Crystal & Case & Method & Remark & Shortest Al–Ru bond [Å] & Distance from Al to its farthest bonded Ru neighbor [Å] & Al-Al bond length (min) [Å] & Length of the longest aluminum–aluminum bond [Å] & Al(surface)-O(adsorbate) bond distance [Å] \\
\hline
bare RuAl(110) surface & surface Al atom (bonded to 6 Ru and 2 Al, and to O of the adsorbate; 0.1 Å above the adsorbate-free surface's top heavy atom) beside intact adsorbed HCOOH, θ = 1.00 nm⁻² & r²SCAN+rVV10 & at best metastable, as a reacted form is lower & 2.52 & 2.68 & 2.95 & 2.97 & 1.93 \\